First-principles data

GGA-PBE gives a two-dimensional structure of SnSSe a lattice constant a of 3.784 Å, a mean nearest-neighbor separation of 2.657 Å, a thickness between the outermost atoms of 3.074 Å and a mean nearest-neighbour (NN) distance of tin for a coordination number of 6 of 2.672 Å.
optB88-vdW gives a neutral Hg antisite on the Zn site in HgZnTe₂ (space group P6₃mc) (supercell of 32 atoms) a theoretical energy gap between occupied and unoccupied states of 0.070 eV.